## GaB₅N₆ (P6̄2m), -0.8% (112̄0) biaxial strain
SevenNet-0+D3(BJ) (machine-learned potential) results
remark: doubtful: it relaxed to a cell whose proportions differ from the given one's by over 8%
strain energy: 1.056 meV atom⁻¹
average in-plane normal stress (+ tensile, − compressive): -2.075 GPa

## lead chloride (PbCl₂), isolated sheet, uniaxially strained by +0.5% along a shortest lattice vector
PBE results
strain energy: 0.071 meV atom⁻¹
uniaxial membrane stress (negative in compression): 0.081 N/m